{"formula": "Si₂Ge≡Ge• centre near the SiO2/relaxed Si0.5Ge0.5(001) interface", "case": "1.4 Å into the Si0.5Ge0.5 from interface 1, total charge 0, reaction: Ge• + H2O → Ge-OH + H", "xc": "HSE06", "remark": "one path at one site in one model; the released atom ends up bonded, not free; not checked against measurements", "energy of the reaction-path starting point relative to the neutral dangling bond and H2O at infinite separation [eV]": 0.20, "ΔE_TS vs. DB⁰ + H2O(g) [eV]": 1.83, "final-state energy relative to the isolated neutral dangling bond and gas-phase H2O [eV]": 1.01}
{"formula": "dangling bond on a germanium atom with two Ge and one O nearest neighbors, in the vicinity of the HfO2/Ge(001) interface", "case": "0.4 Å into the Ge from interface 2, the lower (001) face of Ge against HfO2, total charge 0, reaction: Ge• + H2O → Ge-OH + H", "xc": "r²SCAN+rVV10", "remark": "one path at one site in one model; the start was held apart, and is no minimum; the released atom ends up bonded, not free; may include a change elsewhere in the stack; the path dips below its start; not checked against measurements", "energy of the reaction-path starting point relative to the neutral dangling bond and H2O at infinite separation [eV]": -0.30}
{"formula": "Ge_2Si≡Ge• near SiO2 on relaxed Si0.25Ge0.75(001)", "case": "0.5 Å into the Si0.25Ge0.75 from interface 2, total charge 0, reaction: Ge• + H2O → Ge-OH + H", "xc": "HSE06", "remark": "one path at one site in one model; the released atom ends up bonded, not free; an end point may not be fully relaxed; not checked against measurements", "energy of the reaction-path starting point relative to the neutral dangling bond and H2O at infinite separation [eV]": -0.11}